Simulation summary

HISS run on zinc-blende SiGe (F-43m), interstitial B, an ordered alloy, net spin 0 μB at charge +1 and 1 μB at charge 0, in a metastable form at charge 0 (remark: one charge is never the lowest (negative U)) finished: ΔQ in the one-dimensional configuration coordinate diagram (+1/0) = 9.53 amu^½ Å, maximum displacement of any atom between the q = +1 and q = 0 geometries = 1.10 Å
r2SCAN on r2SCAN+rVV10 geometries run on amorphous Si3N4 with 4.3 NH2 and 4.3 NH per nm², F atom (in C2F3O2; bonded to C; one of 3 alike) of reacted CF3COOH (split into C2F3O2 (on Si) and H (on N)), coverage 0.86 per nm² (remark: one small patch, and a learned potential made the glass; the surface is metastable, as it has a lower form; other products may be lower) finished: Bader atomic charge q(F) in the electronic ground state = -0.65 e, QTAIM charge of F in the presence of the core hole, including the hole's charge = 0.08 e, number of electrons gained by the adsorbate on core-hole formation from Bader analysis, which overestimates the charge transfer = 0.08
r2SCAN run on glassy InGaZnO4, In atom (bonded to 6 O; 3.66 Å from the defect) at interstitial H (charge -1; as H on metal; nearest metals Zn at 1.6 Å, Zn at 1.7 Å, Ga at 2.5 Å, Ga at 2.8 Å and In at 3.5 Å) (remark: such values missed their lab check, which had only other elements; a learned potential made the glass; usually not the lowest form at this charge; includes a lasting rearrangement of the glass) finished: ¹¹⁵In C_Q = 145 MHz, quadrupolar asymmetry = 0.31
transition-state theory on HSE06-D3(BJ)//r2SCAN+rVV10 run on amorphous HfO2 with 6.7 OH per nm², reaction C2H5O* + H2O → EtOH + OH* at a full inhibitor layer of ethanol (bound by EtOH + OH* → C2H5O* + H2O; 5.9 per nm²), 1.19 nm² cell, gas at 10 Pa (remark: r2SCAN+rVV10 missed its lab check on layers' densities and losses; one patch of a glass that a learned potential made; the reference surface relaxed to a lower form) finished: log10 of the site-normalised net rate (s⁻¹) at 150 °C, parallel reactions not considered = 3.4, log10 of the site-normalised net rate (s⁻¹) at 250 °C, parallel reactions not considered = 3.2, log10 of the site-normalised net rate (s⁻¹) at 350 °C, parallel reactions not considered = 2.9, log10 of the site-normalised net rate (s⁻¹) at 450 °C, parallel reactions not considered = 2.6
LC-ωPBE-D3(BJ)/SMD//B3LYP-D4 run on the aqueous cleavage of the Si-N bond of Si(CH3)2(NH2)-NHSiH3 (a cluster model of SiCN) by water (helped by H3PO4), 3 further explicit waters, etchant at 1 mol/L, associative path (remark: this method missed its lab check) finished: ΔG of the product complex vs. separated reactants (25 °C) = -45.1 kJ mol⁻¹
r2SCAN run on amorphous In2O3, O atom (bonded to 4 In; 2.71 Å from the defect) at an O vacancy (charge +2; the missing O was bonded to 4 In; nearest metals In at 1.9 Å, In at 2.3 Å, In at 2.6 Å, In at 2.8 Å and In at 3.0 Å) (remark: not checked against measurements; a learned potential made the glass; without the cell's charged background, about 0.2 eV higher per unit of positive charge; with the core hole its sign may differ) finished: initial-state contribution to the O 1s binding energy shift from the average over O atoms in the defect-free film = 0.39 eV, initial-state chemical shift of the O 1s XPS binding energy from the same atom's defect-free value = 0.09 eV
r2SCAN run on W2C (P-31m), H trapped at a vacancy of W, H next to 3 W and 1 C finished: smallest ħω of the three localized H modes in a rigid host lattice = 77 meV, second-lowest of the three local vibrational mode energies of H (host atoms fixed) = 99 meV, vibrational quantum hν of H in a rigid host (stiffest of three modes) = 206 meV
ωB97M-V/SMD//B3LYP-D4 run on aqueous Zr(OH)2F-OZr(OH)3 + H2O2 reaction (Zr–O cleaved, etchant O–O bond preserved, ZrO2 cluster model), 1 M etchant, 3 more waters treated explicitly, bond from the metal to the incoming group forms first (remark: this method missed its lab check; no saddle was found, so a constrained structure stands in for it; includes the metal's uptake of water; the metal may hold too few waters; forms with a further bridge, which can be much lower, were left out) finished: G(TS1) − G(separated reactants) for Zr–O formation at 25 °C = -31.1 kJ mol⁻¹
transition-state theory on r2SCAN+rVV10 run on W (110), bare, bis(ethylcyclopentadienyl)ruthenium adsorbed on a full inhibitor layer of aniline (bound by aniline → C6H6N* + ½ H2; 2.0 per nm²), less one molecule per cell,, 1.48 nm² supercell (remark: not checked against measurements; with estimated vibrations) finished: Arrhenius parameter Ea of molecular desorption at 250 °C = 3.60 eV, log10 of the frequency factor for molecular desorption in s⁻¹ at 250 °C = 18.7, log10 of the molecular desorption rate constant in s⁻¹ at 150 °C = -24.2, log10 of the molecular desorption rate constant in s⁻¹ at 250 °C = -16.0, log10 of the molecular desorption rate constant in s⁻¹ at 350 °C = -10.5
ωB97M-V//ωB97X-D3(BJ) run on gas-phase DEA reaction BBrI2 + e⁻ → BI2 + Br⁻ (remark: not checked against measurements) finished: thermodynamic energy threshold E_thr at 0 K = 0.96 eV
LAK on r2SCAN geometries run on glassy Ga2O3, Ga atom (bonded to 5 O; 3.98 Å from the defect) at interstitial H (charge -1; as a hydroxyl; nearest metals Ga at 2.4 Å, Ga at 2.7 Å, Ga at 2.8 Å, Ga at 2.9 Å and Ga at 3.1 Å) (remark: such values missed their lab check; a learned potential made the glass; metals trap two of the electrons, and in HSE06 such forms are almost never as stable as charge +1) finished: ⁷¹Ga quadrupole coupling C_Q (eQV_zz/h) = 24.9 MHz
r2SCAN+rVV10 run on Sr and Ge co-doped wurtzite GaN (12.5% and 12.5% of cation sites, respectively), cell and ions relaxed to zero stress, single Ga36Sr6Ge6N48 SQS cell finished: mean Bader net atomic charge on gallium = 1.64 e, mean Bader net atomic charge on germanium = 2.03 e, mean Bader net atomic charge on strontium = 1.43 e, mean Bader net atomic charge on nitrogen = -1.66 e
LAK on r2SCAN geometries run on gallium zinc oxide (amorphous, 5 Ga per 1 Zn), Zn atom (bonded to 4 O at 1.86 to 2.06 Å), melt-quench model no. 2, without defects (remark: such values missed their lab check; a learned potential made the glass) finished: electric quadrupole interaction constant C_Q(⁶⁷Zn) = 25.0 MHz
LDA run on a 7-layer stack of BN in Ab Bc Ca Ab Bc Ca Ab stacking, sites lettered from the bottom, anions in capitals (remark: not checked against measurements) finished: fixed lattice constant (a = a_monolayer) = 2.489 Å, dipole potential step (upper vacuum relative to lower vacuum) = 890.6 mV, 2D electric polarization along the upward surface normal = 7.886 pC/m
rev-vdW-DF2 on r2SCAN+rVV10 geometries run on one Re atom on free-standing graphene with a Stone-Wales defect (remark: the same calculation in r2SCAN+rVV10 missed its lab check; a second code binds it more weakly) finished: depth of the deepest binding site below the free-atom energy (positive if bound) = 3.01 eV, energy of the transition state for crossing the sheet, with the free atom as zero = 0.07 eV
rev-vdW-DF2 run on reaction Sc(cyclo[CCHCHCHCH])* → Sc* + cyclo[CCHCHCHCH]* on Al/Sc-terminated Al3Sc(111) precovered with 13.8 Al per nm², surface cell area 1.16 nm² (remark: this method missed its lab check on clean surfaces' barriers; the surface itself rearranges; DFT didn't follow the whole path) finished: ETS − EIS, with the adsorbed reactant as initial state = 2.41 eV
rev-vdW-DF2//r2SCAN+rVV10 run on amorphous SiO2 with 4.1×10¹⁴ OH/cm², reaction [C4H12NSi]* + Mo(C6H6)2 → [C4H12NSi]Mo(C6H6)* + C6H6 at a full inhibitor layer of bis(dimethylamino)dimethylsilane (bound by SiMe2(NMe2)2 + H* → SiC4H12N* + C2H7N; 2.1 per nm²), 1.45 nm² supercell (remark: not checked against measurements; a structure isn't fully relaxed; from a constrained structure, not a true saddle; one patch of a glass that a learned potential made; the slab has a lower form) finished: ΔE‡ relative to the separated reactants = 1.21 eV
r2SCAN+rVV10 run on freestanding ZrO2 membrane with (010) faces and 6 cation layers, derived from the polar oIII polymorph (Pca2_1), polar axis along c, 1 O replaced by NH on each surface per 27 Å² cell (remark: not checked against measurements) finished: average metal–oxygen bond distance for surface O bonded to 4 cations = 2.20 Å, mean QTAIM charge of surface O with 4 nearest-neighbour cations = -1.36 e
r2SCAN+rVV10 run on 1L-GeS in the SnS-type phase, biaxial strain ε = +4%, uniform polarization switching, fixed cell (remark: not checked against measurements) finished: transition barrier between opposite polarization states = 671.67 meV per 4-atom cell
HSE06 ΔSCF on r2SCAN+rVV10 geometries run on clean AlN(10-10) slab, surface Al atom (bonded to 3 N; 0.2 Å below the surface's top heavy atom; one of 6 alike) (remark: its lab check passed, but had no case like this; its calibration, in a metal, may not carry over) finished: binding energy Eb of the aluminum 2p3/2 level with respect to the vacuum level on a scale anchored to one measured peak = 78.27 eV
HSE06-D3(BJ)//r2SCAN+rVV10 run on 4H-SiC(000-1):H surface, reaction SiH2Cl2(g) + H* → SiH2Cl* + HCl(g) (exchange with a surface group; the two bonds swap partners) at a surface C atom, 0.98 nm² supercell (remark: its k-points omit Γ, so the gap may be too wide) finished: theoretical pre-reaction bandgap of the thin slab with surface states included = 3.81 eV, ε_HOMO of the starting slab relative to the vacuum level = -4.56 eV, energy of the slab's lowest unoccupied state relative to the vacuum level before reaction = -0.75 eV, theoretical band gap Eg of the thin slab with surface states at the transition-state geometry = 3.79 eV, theoretical thin-slab band gap with surface states for the product surface after any gaseous product has desorbed = 3.81 eV, E_HOMO (slab, vs. vacuum, after reaction, any gas product removed) = -5.24 eV
PBEsol ΔSCF on r2SCAN+rVV10 geometries run on gaseous sulfuryl chloride (SO2Cl2), Cl atom (bonded to S; one of 2 alike), isolated molecule finished: binding energy Eb of the chlorine 2p3/2 level with respect to the vacuum level on a scale anchored to one measured peak = 207.28 eV, Cl 2p3/2 binding energy shift relative to Cl bonded to H in gas-phase HCl = -0.11 eV
r2SCAN run on InP (F-43m) at a substitutional Sn doping level of 7.3×10²⁰ cm⁻³ (In-site dopant fraction x = 3.7%), periodically repeated neutral impurity, at the pure host's r2SCAN+rVV10 lattice constants, SOC not included (remark: the same calculation in HSE06 missed its lab check) finished: Moss–Burstein shift from rigid-band filling of the pure host to the same electron concentration = 1.036 eV, Drude effective mass of the dopant-free host with as many conduction electrons, modelled with rigid bands = 0.276 m₀, bare plasma energy for the same number of electrons in the rigid bands of the undoped host = 1.90 eV
optB88-vdW//rev-vdW-DF2 run on Pt(MeCp)(CH2)(CH3)2 adsorbed on Pt(111) (remark: the same calculation in rev-vdW-DF2 missed its lab check) finished: energy of formation from Pt(s), CH4(g) and H2(g) = 7.26 eV
rev-vdW-DF2 on r2SCAN+rVV10 geometries run on amorphous SiC:H dielectric whose H atomic fraction is 42% (represented by Si40C44H60), reaction Si-CH3 + HCl → Si-Cl + CH4 of one molecule with one Si-CH3 bond, at one typical 1.89 Å bond of the attacked SiC4 unit, leaving-group C attached to 3 H and 1 Si, its other bonds at 111°, 111° and 112° to this one (remark: the same calculation in r2SCAN+rVV10 missed its lab check on reaction energies; the glass is a bond-switching model) finished: net reaction energy (zero at infinitely separated molecule and glass, byproduct evolved as free gas, exothermic negative) = -1.23 eV
r2SCAN-D4//ωB97X-D3(BJ) run on reaction MoCl3(NH2)(g) + e⁻ → MoCl3⁺(g) + NH2(g) + 2e⁻ (remark: not checked against measurements) finished: thermodynamic energy threshold E_thr at 0 K = 11.89 eV
optB88-vdW//rev-vdW-DF2 run on N2H4 adsorbed on NH-precovered Mo(110) with 12.5 NH per nm², surface cell area 1.12 nm² (remark: the same calculation in rev-vdW-DF2 missed its lab check on clean surfaces) finished: energy of adsorption (negative = exothermic) = -0.77 eV, weakening of adsorption relative to the clean surface (positive if weaker) = 0.94 eV
B2GP-PLYP-D3(BJ)//ωB97X-D3(BJ) run on gas-phase dissociative electron attachment e⁻ + BMeBr2 → BMeBr + Br⁻ (remark: not checked against measurements) finished: thermodynamic energy threshold E_thr at 0 K = 1.10 eV
LAK on r2SCAN geometries run on a-In–Ga–Zn–O with cation ratio In:Ga:Zn = 2:1:1, Zn atom (bonded to 4 O; 3.66 Å from the defect) at an O vacancy holding one H (charge -1; as H on metal; the missing O was bonded to 1 In and 2 Ga; nearest metals Ga at 1.9 Å, In at 2.0 Å, Ga at 2.7 Å, Zn at 3.1 Å and Zn at 3.3 Å) (remark: such values missed their lab check; a learned potential made the glass; it may ionize in a larger cell; metals trap two of the electrons, and in HSE06 such forms are almost never as stable as charge +1) finished: electric quadrupole interaction constant C_Q(⁶⁷Zn) = -23.4 MHz
r2SCAN+rVV10 run on amorphous ZrSiO4, reaction Zr-O + H2O → Zr-OH + H-O of one molecule with one Zr-O bond, at one 2.12 Å bond picked as typical, with the attacked Zr bonded to 7 O, and the leaving O to 3 Zr at angles of 109° and 132° to the bond (remark: this method missed its lab check on reaction energies; a learned potential made the glass; other bonds change too; the search is unsure in glasses with a metal; the attacked bond doesn't fully break; includes a lasting rearrangement of the glass) finished: reaction free energy ΔG (T = 25 °C, p = 1 bar for each gas) = 0.65 eV, reaction free energy ΔG (T = 400 °C, p = 1 bar for each gas) = 1.28 eV, reaction free energy ΔG (T = 900 °C, p = 1 bar for each gas) = 2.07 eV
ωB97M-V/SMD//B3LYP-D4 with 12 explicit outer waters run on ionization of aqueous C2H4O3 to C2H3O3⁻ and H⁺, ligand, in any protonation state: glycolate (remark: the method's mean absolute error on like measurements is 1.1 log units) finished: pKa value at 25 °C = 3.2, standard Gibbs free energy change for the reaction at 25 °C = 18.2 kJ mol⁻¹
ωB97M-V//ωB97X-D3(BJ) run on gaseous BH3(CO), name: carbonyltrihydridoboron finished: cation relaxation energy (E_rearranged − E_neutral geometry) = -1.68 eV